compound	system	method	remark	result
bare NiAl (110) substrate	surface Ni atom (bonded to H, 6 Al and 4 Ni, and to Ge of the adsorbate; level with the adsorbate-free surface's top heavy atom; one of 2 alike) beside reacted GeH4 (split into GeH3 (on Ni) and H (on Ni)), adsorbate coverage of 1.08 per nm²	PBEsol ΔSCF on r²SCAN+rVV10 geometries	its lab check passed, but had no case like this; other products may be lower	Ni 2p3/2 core-electron binding energy (CEBE) from E<sub>F</sub> on a scale anchored to one measured line 853.00 eV; Ni 2p3/2 CLS relative to the substrate component 0.13 eV
clean NiSi(010) surface (indexed in Pnma with b as the shortest axis)	surface Ni atom (bonded to 4 Si, and to C of the adsorbate; 0.3 Å above the adsorbate-free surface's top heavy atom) beside reacted Ni(CO)4 (split into C3NiO3 (on Ni and Si) and CO (on Ni)), adsorbate coverage of 0.89 per nm²	PBEsol ΔSCF on r²SCAN+rVV10 geometries	its lab check passed, but had no case like this; the thin slab distorts; the surface is metastable, as it has a lower form; its calibration, in a metal, may not carry over; other products may be lower	Ni 2p3/2 core-electron binding energy (CEBE) from E<sub>F</sub> on a scale anchored to one measured line 853.61 eV